Simulation summary

1. silver iridium sulfide (AgIrS2) (R-3m, #166): LMBJ CBM effective mass 0.37 mₑ
2. TiTaNbC3 (Imm2): r2SCAN+SOC volume per atom 11 Å³ per atom
3. MgZn2SeTe2 (P3m1, #156): DFT-PBEsol direction-averaged hole mass mh (harmonic mean) 0.236 mₑ, G_Hill 18.24 GPa, Young's modulus (Voigt–Reuss–Hill average) 48.47 GPa, c11 75.32 GPa, c12 32.20 GPa
4. intermetallic YZn2Al (R-3m, #166): PET-MAD-S 1.6 (machine-learned potential) enthalpy of formation -0.4 eV per atom
5. GeSi8C (R3m, #160), +1.5% (10-10) biaxial strain: DFT-r2SCAN volume per atom 19 Å³ per atom
6. Zn2Si2P2SbAs (C2, #5): DFT (LDA) longitudinal wave velocity of the polycrystalline aggregate 5.707 km/s, aggregate shear-wave velocity VS 3.284 km/s, elastic Debye temperature θD 395.1 K
7. Na2SnCl4F2 (C2/m, #12): DFT-PBEsol enthalpy of formation -1.8 eV per atom
8. BaCdSe2O6 (R-3): SevenNet-0+D3(BJ) (machine-learned potential) min. optical phonon freq. at Γ (imag. as negative) 72.64 1/cm